F⁻ formation from gaseous HfF(NH2) by electron-induced ion-pair dissociation, leaving Hf(NH2)⁺ was studied in B2GP-PLYP-D3(BJ)//ωB97X-D3(BJ) (remark: not checked against measurements; the spin-orbit correction may lower a closed shell slightly too much), where its thermochemical threshold Eth(0 K) equals 9.80 eV.
dissociative electron ionisation of an isolated RuCl3(OH) molecule into RuCl2(OH)⁺, atomic chlorine and 2 outgoing electrons was studied in ωB97M-V//ωB97X-D3(BJ) (remark: not checked against measurements), where its thermochemical threshold Eth(0 K) equals 11.76 eV.
dissociative electron ionisation of isolated La(SH)2 (products: La(SH), SH⁺, 2 e⁻) was studied in CCSD(T)//ωB97X-D3(BJ) (remark: not checked against measurements), where its thermochemical threshold Eth(0 K) equals 14.03 eV.
the gas-phase dissociative electron attachment e⁻ + Re(O)Me → ReO + CH3⁻ was studied in B2GP-PLYP-D3(BJ)//ωB97X-D3(BJ) (remark: not checked against measurements; a ground state's spin is unsure; lacks the spin-orbit correction), where its thermochemical threshold Eth(0 K) equals 3.27 eV.
Within ωB97M-V//ωB97X-D3(BJ), the gas-phase dissociative ionization e⁻ + Ta(NtBu)F3 → TaF3⁺ + NtBu + 2 e⁻ (remark: not checked against measurements) is found to have a thermochemical threshold Eth(0 K) of 14.00 eV.
Within PBE0-D3(BJ)//ωB97X-D3(BJ), dissociative electron ionisation of an isolated YHCl2 molecule into YCl2⁺, atomic hydrogen and 2 outgoing electrons (remark: not checked against measurements) is found to have a thermochemical threshold Eth(0 K) of 9.44 eV.
the dissociative (e,2e) reaction of gas-phase CF3I leading to neutral CF2I and the F⁺ ion was studied in CCSD(T)//ωB97X-D3(BJ), where its thermochemical threshold Eth(0 K) equals 22.45 eV.
Within r2SCAN-D4//ωB97X-D3(BJ), the electron-attachment-induced fragmentation of vapor-phase ReO3H into ReO2H⁻ and neutral O (remark: not checked against measurements) is found to have a thermochemical threshold Eth(0 K) of 4.60 eV.
Within CCSD(T)//ωB97X-D3(BJ), the AsBr2 + Br⁻ channel of DEA to gaseous AsBr3 (remark: not checked against measurements) is found to have a thermochemical threshold Eth(0 K) of -0.78 eV.
Within ωB97M-V//ωB97X-D3(BJ), the gas-phase dissociative ionization e⁻ + nPrNH2 → CH3CH2CH2NH + H⁺ + 2 e⁻ (parent molecule: propylamine) is found to have a thermochemical threshold Eth(0 K) of 17.63 eV.
dissociative electron ionisation of an isolated SiHI2 molecule into SiI2⁺, atomic hydrogen and 2 outgoing electrons was studied in CCSD(T)//ωB97X-D3(BJ) (remark: not checked against measurements), where its thermochemical threshold Eth(0 K) equals 10.78 eV.
the gas-phase dissociative ionization e⁻ + InCl3(OMe2) → InCl3 + Me2O⁺ + 2 e⁻ was studied in r2SCAN-D4//ωB97X-D3(BJ) (remark: not checked against measurements), where its thermochemical threshold Eth(0 K) equals 10.49 eV.